DFT results

- OsAl₂(001) [I4/mmm] on top of CuInS₂(110) [I4̄2d]: r2SCAN+rVV10 with HSE06 band edges ΔE_v (OsAl₂ relative to CuInS₂) 0.570 eV, ΔE_c (OsAl₂ relative to CuInS₂) 0.416 eV
- SrHBr(001) [P4/nmm] on top of CdSe(101̄0) [P6₃mc]: r2SCAN+rVV10 with HSE06 band edges ΔE_v (SrHBr relative to CdSe) -0.731 eV, ΔE_c (SrHBr relative to CdSe) 2.59 eV
- Mg(0001) [P6₃/mmc]/LiBr(100) [Fm3̄m] interface: r2SCAN+rVV10 (remark: this method failed a lab check: work of separation) work of interfacial separation 0.203 J/m2
- YB₂(101̄1) [P6/mmm]/AlInAs₂(112) [P4̄m2] [zincblende (110)] interface: r2SCAN+rVV10 (remark: this method failed a lab check: work of separation) work of interfacial separation 1.67 J/m2
- CaGa4O7 (C2/c): derived from HSE06 and from an estimate of the branch point (r2SCAN) shifted BPE referenced to the bottom of the conduction band -0.973 eV
- film of Nb₃Sc on amorphous Al₂O₃: r2SCAN with HSE06 band edges (remark: a learned potential made the glass; doubtful) Schottky barrier Φ_p 4.72 eV
- NbSe₂(0001) [P6₃/mmc]/Ag₃AsS₄(110) [Pmn2₁] interface: r2SCAN+rVV10 (remark: this method failed a lab check: work of separation) work of interfacial separation 0.291 J/m2
- BAs(111)B [F4̄3m]/WSe₂(0001) [P6₃/mmc] interface: r2SCAN+rVV10 shortest interatomic distance across the interface 3.66 Å
- MgSe(100) [Fm3̄m] on top of Si₃Ge(110) [P4̄m2] [diamond structure (100)]: r2SCAN+rVV10 with HSE06 band edges ΔE_v (MgSe relative to Si₃Ge) -1.55 eV, ΔE_c (MgSe relative to Si₃Ge) 0.158 eV
- Hf₂N (No. 136): r²SCAN density ρ 13.37 g/cc, ΔE vs. competing phases 13 meV/atom, cohesive energy per atom 7.19 eV/atom, N(E_F) 0.40 per eV per atom
- Pm-3m HfRu(100) on C2/m Al2O3(100): r2SCAN+rVV10 with HSE06 band edges (remark: this method failed a lab check: a barrier's change between two metals on one substrate) Schottky barrier Φ_n 1.30 eV, Schottky barrier Φ_p 5.34 eV
- Pd(001) on top of β-gallia-structured Al₂O₃(100): r2SCAN+rVV10 interfacial distance 2.37 Å
- Pt₂B(101̄0) [P6₃/mmc]/AgLaOS(001) [P4/nmm] interface: r2SCAN+rVV10 shortest interatomic distance across the interface 2.20 Å, interfacial dipole 0.285 eV
- Os(0001) on top of tungsten carbide-structured TaN(101̄0): r2SCAN+rVV10 work of separation (WoS) 3.20 J/m2, W_adh (upper limit 2 × metal surface energy) 3.20 J/m2, Young's contact angle 97.0 deg, interfacial distance 1.90 Å
- CdZnTe₂(100) [P4̄m2] [zincblende (110)]/CdF₂(110) [Fm3̄m] interface: r2SCAN+rVV10 work of interfacial separation 0.551 J/m2, shortest interatomic distance across the interface 1.91 Å, interfacial dipole 1.15 eV
- MgAg(111) [Pm3̄m]/Y₂SiO₅(111̄) [C2/c] interface, lattice match 2: r2SCAN+rVV10 shortest interatomic distance across the interface 1.95 Å, interfacial dipole 1.57 eV